Calculated properties

K2Be(CO3)2 (C2/c)
functional: r2SCAN+rVV10
mean atomic volume: 13.6 Å^3/atom